Simulation summary

* GaAl4As5 (I-4), temperature: 300: Boltzmann equation in r²SCAN average lattice thermal conductivity at room temperature (r2SCAN) 46.3 W/m-K, κ_lat along the lowest-conductivity axis (T = 300 K, BTE, r²SCAN) 44.72 W/m-K, lattice thermal conductivity anisotropy ratio κ_max/κ_min at room temperature (BTE, r2SCAN) 1.05, mean relative spectral width of the phonon modes at room temperature from Boltzmann transport theory at the r²SCAN level 0.32 %, relative coherence contribution to the lattice thermal conductivity at room temperature (BTE, r2SCAN) 0.27 %
* CuBe2BS4 (#31): PBEsol net magnetic moment μ 0.00 μB per atom
* praseodymium oxysulphide (#194): HSE06 (remark: 4f levels left out) calculated E_gap 3.74 eV
* Ca3Pt2Ga2 (Pbcm): r2SCAN Ep,mid/Ep,max of the three principal plasma energies 0.71, fraction of incident solar radiation absorbed by a flat surface 40 %, light transmittance τv of a layer of thickness 10 nm under daylight illumination 34 %, LSPR quality factor −ε′/ε″ (λ = 633 nm) 0.42, power reflection coefficient at 633 nm 60 %, polarization contrast in reflectance at 633 nm 24 points
* Ti4Ta4C5N3 (R-3m): r2SCAN net magnetic moment μ 0.00 μB per atom
* lithium vanadium disulfide (#194): HSE06 calculated smallest valence-to-conduction band separation at the same k-point 1.53 eV
* RbMoO3 (#221): r2SCAN bulk modulus K 203 GPa
* chalcopyrite zinc germanium diarsenide: r²SCANh formation energy from the elements -0.24 eV per atom; vs expt.: formation enthalpy -73.2 kJ/mol